We ran GGA-PBEsol on Y2GeMoS8 (space group I-4m2) (-3% biaxial strain in the (001) plane) and found that its strain normal to the (001) plane is 1.954 %.

We ran PBE+D3(BJ) on tetragonal Pb9TiO11 (space group P4) (-2.25% biaxial strain parallel to (001)) and found that its strain normal to the (001) plane is 5.877 %.

We ran GGA-PBE on tetragonal Ta2PbSiGe4 (space group P-42m) (-2% biaxial strain parallel to (001)) and found that its strain normal to the (001) plane is 2.657 %.

We ran GGA-PBEsol on RuCoPd2Si8 (space group P4mm) (+1.5% biaxial strain in the (001) plane) and found that its strain normal to the (001) plane is -2.146 %.